| Formula | Theory | Remark | Transition-state Ti–N bond length for the bond being broken [Å] | Rigid-slab imaginary frequency at the first-order saddle point, given as a positive number [cm^-1] | net Bader charge of the adsorbate at the transition state [e] | ZPVE correction to the forward barrier height [eV] |
|---|---|---|---|---|---|---|
| reaction Ti(N(CH3)2)3* → Ti(N(CH3)2)2* + N(CH3)2* on Si-terminated C49-TiSi2(021) (axes a < c < b) | rev-vdW-DF2 | - | 2.74 | 50 | -0.40 | -0.01 |
| reaction Ti(HN(CH3)2)(N(CH3)2)2Cp(NH)* → Ti(N(CH3)2)2Cp(NH)* + HN(CH3)2* on N/Ti-terminated TiN(100) | rev-vdW-DF2 | the barrier may be far too high, as the path may not begin at the reactant's lowest pose | 2.50 | 76 | -0.69 | -0.03 |
| reaction Ti(N(CH3)2)3(Cp)* → Ti(N(CH3)2)2(Cp)* + N(CH3)2* on Al-terminated γ-TiAl(110) | rev-vdW-DF2 | - | 2.91 | 42 | -0.84 | 0.03 |
| reaction Ti(CH3NCH2)* → Ti* + CH3NCH2* on Si-terminated TiSi(210) (axes b < c < a) | rev-vdW-DF2 | - | 3.20 | 78 | -0.27 | -0.05 |
| the reaction Ti(N(CH3)2)2* → Ti(N(CH3)2)* + N(CH3)2* on Al-terminated Al3Ti(110) | rev-vdW-DF2 | - | 2.81 | 135 | -0.76 | -0.06 |